At the DFT-HSE06 level, hafnium on a lattice site (HfC) in carbon [Fd-3m, no. 227] (charge -1, spin 1/2, about D2d symmetry, nucleus: C with 4 C at 1.54 to 1.55 Å, 4.37 Å from the atom with the most spin, mean of 8 alike) shows an A(¹³C) principal value (smallest in magnitude) of 8.07 MHz, a principal ¹³C hyperfine coupling constant of intermediate magnitude of 8.15 MHz, a largest-magnitude principal value of the ¹³C hyperfine tensor of 9.39 MHz and a core polarisation term of the ¹³C isotropic HFCC of -0.17 MHz.